{"compound": "LiLaLuBiO6", "space_group": "#4", "method": "HSE06 with spin-orbit coupling", "excess of the least direct gap over the band gap by HSE06 with spin-orbit coupling [eV]": 0.04, "narrowing of HSE06's band gap by spin-orbit coupling [eV]": -0.02}
{"compound": "CaSn3F12", "space_group": "#2", "method": "r2SCAN meta-GGA", "density [g/cm³]": 3.94, "energy above competing phases [meV/atom]": 7, "cohesive energy [eV/atom]": 4.36}
{"compound": "HoPt", "space_group": "Cmcm", "system": "(110) surface", "method": "r2SCAN meta-GGA", "work function [eV]": 2.56}
{"compound": "Sc10RuSn5N", "space_group": "Cm", "method": "r2SCAN meta-GGA", "remark": "the magnetic order is undecided", "largest atomic moment [μB]": 0.24, "magnetisation [T]": 0.00, "size of the spin polarisation at Fermi level [%]": 0.00}
{"compound": "TlGa8Al7As16(110)", "space_group": "#121", "method": "r2SCAN meta-GGA", "surface energy [J/m2]": 0.72}
{"compound": "Bi2TeS2", "space_group": "#160", "method": "rev-vdW-DF2", "magnetic moment [μB/atom]": 0.00}
{"compound": "TlCl", "space_group": "#221", "method": "r2SCAN+rVV10", "bulk modulus [GPa]": 32, "measured": "bulk modulus 23.5 GPa"}
{"compound": "Ca7Mn8AsTe8O48", "space_group": "P1", "method": "r2SCAN+U", "remark": "the magnetic order is undecided", "magnetic moment [μB/atom]": 0.01}
{"compound": "K8Tl3Ta2O6F9", "space_group": "I4/mmm", "method": "r2SCAN meta-GGA", "magnetic moment [μB/atom]": 0.00}
{"compound": "CuSbS3", "space_group": "#148", "method": "r2SCAN+rVV10", "theoretical band gap [eV]": 0.29}
{"compound": "Ta2Co2GeSi", "space_group": "I-42d", "method": "r2SCAN meta-GGA", "theoretical band gap [eV]": 1.42}
{"compound": "Sr2Th3Si3C", "space_group": "P63/mcm", "system": "(10-12) surface", "method": "r2SCAN meta-GGA", "surface energy [J/m2]": 0.93}